Simulation summary

Compound & Symmetry & Functional & G [GPa] & E [GPa] & Poisson's ratio ν & Density [g/cm³] & Modulus of hydrostatic compression [GPa] & A^U \\
\hline
ZnPtEr & Pnma & r2SCAN & 32.6 & 89.7 & 0.37 & 12.6 & 119 & 1.8 \\
In8IrYb2 & P4/mmm & r2SCAN & 37.0 & 93.4 & 0.26 & 9.39 & 65.0 & 0.11 \\